* gas-phase dissociative ionization e⁻ + GaCl3(SMe2) → GaCl2(SMe2) + Cl⁺ + 2 e⁻: B2GP-PLYP-D3(BJ)//ωB97X-D3(BJ) (remark: not checked against measurements) thermochemical threshold energy at 0 K 17.30 eV
* single N adatom on uncoated ZrN(100): rev-vdW-DF2 (remark: not checked against measurements; the program warned about an electronic state) adsorption energy from the free atom (negative if bound) -4.476 eV